First-principles data

4H-SiC (P63mc), Sc on Si's site next to vanadium (V, which isn't a vacancy) on Si's site, 4H polytype, charge +1, spin 1/2, on the quasi-cubic site of Si and the quasi-cubic site of Si, about C1 symmetry, nucleus: Si with 4 C at 1.86 to 1.88 Å, 1.86 Å from the atom with the most spin; DFT-HSE06 (remark: the isotropic part lacks core polarization); ²⁹Si isotropic hyperfine coupling constant: 29.6 MHz; axial component b of the ²⁹Si hyperfine tensor (A∥ = a + 2b): -0.82 MHz